Simulation summary

We ran HSE06 on r2SCAN geometries on SnO2 (P42/mnm) heavily doped with Nb to 1.7×10²¹ cm⁻³ (6.25% substitution of Sn) (neutral dopants arranged periodically, fixed undoped r2SCAN cell, without spin-orbit interaction) (remark: not checked against measurements) and found that its theoretical mean energy of the majority-spin Nb d level in the gap (above the valence band edge) is 2.95 eV, its theoretical bottom of the majority-spin Nb d level in the gap (above the valence band edge) is 2.94 eV, its theoretical top of the majority-spin Nb d level in the gap (above the valence band edge) is 2.96 eV, its filling of the majority-spin Nb d level in the gap is 100 % and its share on Nb of the majority-spin Nb d level in the gap is 76 %.